Simulation summary

* EuSb2F12 (C2): r²SCAN+rVV10 abs(CQ) for Sb 74.7 MHz, highest nuclear quadrupole resonance frequency of antimony 22.2 MHz
* Sc-Rh-Sn compound Sc2RhSn (P4/mmm): DFT (r2SCAN) 11 component of the elastic stiffness tensor in Voigt notation 158 GPa, 12 component of the elastic stiffness tensor in Voigt notation 51.2 GPa, 13 component of the elastic stiffness tensor in Voigt notation 81.2 GPa, 33 component of the elastic stiffness tensor in Voigt notation 136 GPa, 44 component of the elastic stiffness tensor in Voigt notation 34.6 GPa, 66 component of the elastic stiffness tensor in Voigt notation 27.0 GPa
* CoNiRhIr (R3m): DFT (r2SCAN) mean Bader basin volume V_Bader of Co 10.7 Å³, mean Bader basin volume V_Bader of Ni 11.3 Å³, mean Bader basin volume V_Bader of Rh 13.7 Å³, mean Bader basin volume V_Bader of Ir 14.7 Å³
* potassium magnesium zirconium sulfide (K2MgZr2S6) (C2/m): r²SCAN+rVV10 abs(CQ) for Mg 0.570 MHz, highest nuclear quadrupole resonance frequency of magnesium 0.168 MHz, zirconium electric field gradient (Vzz) 0.195 ×10²¹ V/m², Zr-site field-gradient asymmetry parameter 0.77, abs(CQ) for Zr 0.830 MHz, highest nuclear quadrupole resonance frequency of zirconium 0.228 MHz
* strontium rhodium silicide (Sr2RhSi) (Amm2): DFT (r2SCAN) electronic DOS at the Fermi energy 0.46 per eV per atom
* rubidium copper gold bromide (Rb2Cu2AuBr6) (C2/m): r²SCAN+rVV10 reflectance at 450 nm 13 %, reflectance at 550 nm 12 %, reflectance at 633 nm 13 %, reflectance at 650 nm 15 %
* Y-Ag-Au compound Y3AgAu2 (P4/mmm): DFT (r2SCAN) mean net atomic charge of Y from Bader analysis 1.69 e, mean net atomic charge of Ag from Bader analysis -1.48 e, mean net atomic charge of Au from Bader analysis -1.80 e
* yttrium palladium silicide (Y6Pd2Si) (P-62m): DFT (r2SCAN) Y 4d orbital occupancy per atom 2.0, centroid of the occupied Y 4d PDOS (EF = 0) -1.58 eV, Pd 4d orbital occupancy per atom 9.3, centroid of the occupied Pd 4d PDOS (EF = 0) -3.23 eV, Si 3p orbital occupancy per atom 3.2, centroid of the occupied Si 3p PDOS (EF = 0) -2.30 eV
* barium aluminum silicide (Ba2Al3Si) (Pmm2): DFT (r2SCAN) reflectance at 450 nm 44 %, reflectance at 550 nm 38 %, reflectance at 633 nm 40 %, reflectance at 650 nm 41 %
* KTl2InF6 (I4/m): r²SCAN shifted to the HSE06 gap direct absorption onset at α = 1 μm⁻¹ 5.47 eV, computed optical absorption onset relative to Eg 0.29 eV, direct absorption onset at α = 10 μm⁻¹ 5.59 eV, direct contribution to the absorption coefficient at 589 nm 0.00 per μm, ideal solar cell efficiency for a 0.5 μm thick absorber with direct absorption only 0.0 %
* lutetium nickel carbide (LuNiC2) (Amm2): DFT (r2SCAN) ρ × λ (worst axis) 67.4 ×10⁻¹⁶ Ω m²
* Mn3O5F (P2/m): r²SCAN+U magnetic moment 1.1 μ_B/atom
* C15H18O3S (P21): r²SCAN+rVV10 density of states effective mass for electrons 8.3 m_0, effective conduction band density of states (300 K) 6e+20 cm⁻³, energy separation between the two lowest conduction bands 0.00 eV, hole eff. mass 4.9 m_0, effective hole mass for density of states calculations 4.3 m_0, Nv at room temperature 2.3e+20 cm⁻³
* barium vanadium oxide (BaV3O8) (P-1): r²SCAN+U saturation magnetic polarisation Js 0.073 T
* C5H13N3O5 (P21): hybrid DFT (HSE06) computed band gap 5.5 eV
* Nb-Fe compound NbFe3 (R-3m): DFT (r2SCAN) electronic DOS at the Fermi energy 1.02 per eV per atom